Computed values

When AlPS3Se (P1) (biaxially strained by +1.6% in the (001) plane, cell otherwise fixed) is calculated with PBEsol0, the theoretical min. direct gap is 3.934 eV.
We ran DD-RSH-CAM on high-temperature tetragonal NbPO5 and found that its theoretical min. direct gap is 7.074 eV.